Computed values

* 4H-SiC(000-1) with one H per top C atom, after an uptake of 4.1 H nm⁻², simulation cell with a 0.98 nm² cross-section parallel to the surface: r2SCAN+rVV10 (remark: a rebuilt layer, which a real surface needn't reach; from a provisional projection; on the hexagonally stacked one of this polytype's two terraces) mean H-C ICOHP for added H bonded to 1 C -9.13 eV, mean ICOBI per H–C bond, added H with 1 C neighbors 0.88